1. Al3Hf (I4/mmm), free-standing 1.99 nm thick (001) film, D022 structure, 9 atomic layers, both faces Al-terminated, 300 K, current along [110]: RPBE on rescaled r2SCAN geometries (remark: not checked against measurements) ballistic conductance per unit width at E − E_F = -0.2 eV 9.60 G₀/nm, ballistic conductance per unit width at E − E_F = -0.1 eV 9.99 G₀/nm, ballistic conductance per unit width at E − E_F = +0.1 eV 9.79 G₀/nm, ballistic conductance per unit width at E − E_F = +0.2 eV 10.3 G₀/nm
2. HfZrO4 (#2), zirconium-site palladium (Pd_Zr), an ordered alloy: r2SCAN with HSE06 band edges (remark: less sure for a partly filled d or f shell; the host's gap may be too narrow) ε(-2/-3) − E_v 4.30 eV, E_c − ε(-2/-3) 1.08 eV
3. bare C54-phase TiSi2(001), C atom (in C6MoO5; bonded to O and Mo; C-O 1.18 Å, C-Mo 2.02 Å) of reacted Mo(CO)6 (split into C6MoO5 (on Si and Ti) and O (on Si and Ti)), coverage 0.64 per nm²: RPBE ΔSCF on r2SCAN+rVV10 geometries (remark: its lab check passed, but had no case like this; the thin slab distorts; the surface is metastable, as it has a lower form; other products may be lower) C 1s BE (vs. E_F, one-point calibration to experiment) 286.11 eV
4. B1 PbS, interstitial tungsten (W_i), in the growth that favours it most, with chemical potentials relative to the elements of -0.07 eV for W: r2SCAN+rVV10 with HSE06 band edges (remark: a lower state may be missing; not checked against measurements) defect formation energy at the valence band maximum (q = +5) 1.74 eV, defect formation energy at the valence band maximum (q = +4) 1.86 eV, defect formation energy at the valence band maximum (q = +3) 2.54 eV, defect formation energy with E_F halfway between the VBM and CBM 3.47 eV
5. amorphous ternary oxide containing indium and gallium in a mole ratio of 1 to 5, O atom (bonded to 1 In and 2 Ga; 3.09 Å from the defect) at an O vacancy with one H 2.9 Å away (charge -1; as H on metal; the missing O was bonded to 4 Ga; the metals nearest to the vacant site are Ga at 1.4 Å, Ga at 1.5 Å, Ga at 2.4 Å, Ga at 3.5 Å and Ga at 3.8 Å): HSE06 on r2SCAN geometries (remark: such values missed their lab check; a learned potential made the glass; metals trap two of the electrons, and in HSE06 such forms are almost never as stable as charge +1) C_Q(¹⁷O) 6.50 MHz
6. Al2SbAs (#115), arsenic-site fluorine (F_As), an ordered alloy: HSE06 (remark: spin-orbit coupling matters here, and is left out) ε(+2/0) − E_v 0.41 eV, E_c − ε(+2/0) 0.93 eV
7. bond-breaking step SiH3N(CH3)2* → N(CH3)2* + SiH3* on the Mo/Si-terminated (110) slab of tetragonal MoSi2: rev-vdW-DF2 (remark: this method missed its lab check) E_a from the adsorbed reactant 0.74 eV, E_TS − E(gas-phase reactant) -1.06 eV
8. wurtzite AlN alloyed with Mg and Hf at 8.33% and 8.33% of the cation sites, respectively, (0001) film at +2% biaxial strain, one quasi-random Al40Mg4Hf4N48 cell, lowest unconstrained path found for polarization reversal in 48 formula units: PBEsol (remark: not checked against measurements) ferroelectric switching energy barrier 68.0 meV per formula unit
9. 3C-SiC (F-43m), Sc on Si's site, net spin 1 μB at charge 0 and 0 μB at charge -1: r2SCAN + one-dimensional multiphonon theory with HSE06 coupling (remark: other routes probably dominate; such values missed their lab check badly, and real capture can be far faster) electron capture cross-section σ_n at 300 K via direct multiphonon emission, defect charge q = 0 before capture 8e-20 cm²
10. TiAl (#123), L10 structure, in tension along [110], other stresses relaxed: r2SCAN lateral strain normal to both the tensile axis and [001] at 1% elongation -0.1 %, lateral strain normal to both the tensile axis and [001] at 2.5% elongation -0.3 %, lateral strain normal to both the tensile axis and [001] at 5% elongation -0.6 %
11. monoclinic As2Se3, arsenic-site lead (Pb_As), on the 4e site with 3 Se neighbours at a mean 2.43 Å: HSE06 (remark: spin-orbit coupling matters here, and is left out; not checked against measurements) ε(+1/-1) − E_v 0.55 eV, E_c − ε(+1/-1) 1.48 eV
12. Ru (#194), randomly distributed substitutional Sn on Ru sites, 6.2 per 100 lattice sites, atoms at rest, averaged over directions: r2SCAN + Kubo-Greenwood on PBEsol geometries ρ_0 53.2 uOhm cm, specific residual resistivity of the defects ρ_0/c 8.5 μΩ cm per % of sites
13. an O vacancy near the interface of HfO2/SiO2 on Si(001) (model 2), 1.1 Å into the amorphous HfO2 from interface 3, the second interface of SiO2 with HfO2, at a site bonded to 2 Hf + 1 Si: HISS (remark: one site in one model; one charge is only metastable; includes a wider rearrangement of the stack; not converged with the cell's size; a lower structure may be missing; the same calculation in HSE06 missed its lab check) (+2/+1) charge transition level above the Si VBM 1.80 eV
14. Ir (#225), substitutional yttrium (Y_Ir): PBEsol on r2SCAN geometries (remark: not checked against measurements) heat of solution of Y from bulk yttrium -0.57 eV
15. Cl on O's site in amorphous In-Ga-Zn oxide (In:Ga:Zn = 1:1:2), at an O site originally bonded to In at 2.04 Å, Zn at 2.07 Å, Zn at 2.10 Å, In at 2.17 Å, Fermi level at the conduction band minimum, against ½Cl2 and ½O2: HSE06 (remark: a learned potential made the glass; not checked against measurements; one site in one model; includes a lasting rearrangement of the glass) E_form, charge state +1 0.47 eV
16. rhombohedral LaAlO3, lanthanum-site tungsten (W_La): r2SCAN (remark: this charge state isn't settled) minimum W–O interatomic distance in charge state -1 2.11 Å, displacement of W from the lattice site in charge state -1 0.94 Å, minimum W–O interatomic distance in charge state -2 2.20 Å, displacement of W from the lattice site in charge state -2 0.82 Å
17. extra O atom at an interstitial site near the amorphous Al2O3/amorphous InGaZnO4 interface, 3.0 Å into the amorphous InGaZnO4 from interface 2, bonded to 1 In + 1 O + 1 Zn at charge 0, bonded to 1 Al + 2 In + 1 Zn at charge -2: HSE06 (remark: one site in one model; includes a wider rearrangement of the stack; not converged with the cell's size; its depth differs with its charge; this method missed its lab check) effective correlation energy U_eff at charge state -1 -0.74 eV
18. otherwise H-covered Si(001)-2×1, band of the antisymmetric C-H stretch of CH3 bonded to Si (2 modes per cell) at the reacting site after the step SiH3CH3(g) → SiH2CH3* + H* (at the two atoms of one dimer (bare Ge and bare Ge)), 2.4 nm² cell: PBEsol (remark: not checked against measurements; the product may have lower forms) per-cell infrared absorption intensity for light polarized normal to the surface 1.0 km/mol
19. clean TiN(100), C atom (in C3H9Si; bonded to 3 H and Si; one of 3 alike) of the adsorbed product of the step SiMe3(NHSiMe3) → SiMe3* + NHSiMe3*, coverage 0.86 per nm²: r2SCAN ΔSCF on r2SCAN+rVV10 geometries (remark: not checked against measurements; the program warned about the relaxation's electronic state; the product may have lower forms) initial-state part of the C 1s shift (relative to C bonded to 3 H and Si in gaseous SiMe3(NHSiMe3), after adding the adsorbate-free surface's work function) 0.50 eV
20. MgO, gallium–scandium defect pair (Ga_Mg–Sc_Mg), charge -1, spin 1/2, about C2v symmetry, nucleus: Ga with 6 O at 2.19 to 2.44 Å, part of the defect, 2.71 Å from the atom with the most spin: r2SCAN on HSE06 geometries nuclear quadrupole coupling constant (NQCC) of gallium-69 -10.8 MHz, net unpaired spin inside the atomic Voronoi polyhedron 0.038 electrons
21. a-InGaZnO (In:Ga:Zn = 5:1:6), In atom (bonded to 5 O; to 6 O without the defect; 2.62 Å from the defect) at interstitial H (charge -1; as a hydroxyl; nearest metals In at 2.6 Å, In at 2.6 Å, In at 2.6 Å, Ga at 2.7 Å and Zn at 2.9 Å): HSE06 on r2SCAN geometries (remark: such values missed their lab check, which had only other elements; a learned potential made the glass; it may ionize in a larger cell; metals trap two of the electrons, and in HSE06 such forms are almost never as stable as charge +1; includes a lasting rearrangement of the glass) ¹¹⁵In nuclear quadrupole coupling constant (C_Q) -225 MHz
22. clean β-Si3N4(10-10) slab, C atom (bonded to 2 H, C and Zn; C-C 1.53 Å, C-Zn 1.99 Å) of intact adsorbed ZnEt2, coverage 0.76 per nm²: r2SCAN ΔSCF on r2SCAN+rVV10 geometries (remark: not checked against measurements; at best metastable, as a reacted form is lower) core-level C 1s binding-energy shift relative to C bonded to 2 H, C and Zn in gaseous ZnEt2 -1.64 eV, initial-state contribution to the C 1s core-level shift relative to C bonded to 2 H, C and Zn in gas-phase ZnEt2 -0.27 eV, final-state (screening) part of the C 1s shift (relative to C bonded to 2 H, C and Zn in gaseous ZnEt2) -1.37 eV
23. orthorhombic Hf0.5Zr0.5O2 thin film between (111)-oriented TiN electrodes, with 5.6 additional oxygen atoms per square nanometer, Ti atom (bonded to 3 N at 2.03 to 2.08 Å, 1 O at 2.37 Å and 1 Si at 2.54 Å; bonded to the added Si; in the electrode's outer plane that the polarization points towards) at Si on Hf's site (2.0 Å into the orthorhombic Hf0.5Zr0.5O2 from the electrode's outer plane that the polarization points towards) in a stack: r2SCAN ΔSCF (remark: atoms' shifts narrowly missed their lab check; one small model of the interface; the oxide has a head-to-head domain wall; includes a wider rearrangement of the stack; atoms move off their sites) Fermi-level-referenced Ti 2p3/2 binding energy (calibrated with one measured line) 454.38 eV, Ti 2p core-electron binding energy (CEBE) minus its mean inside the electrode without the defect -0.77 eV
24. bixbyite In2O3 (Ia-3), Re on In's site, charge +4, on the In site with 6 O at 2.13 to 2.23 Å, atom: O with 1 Re at 1.83 Å and 3 In at 2.38 to 2.49 Å, 1.8 Å from the defect: HSE06 ΔSCF on r2SCAN geometries (remark: such values missed their lab check) O 1s core-level shift relative to the perfect crystal 2.89 eV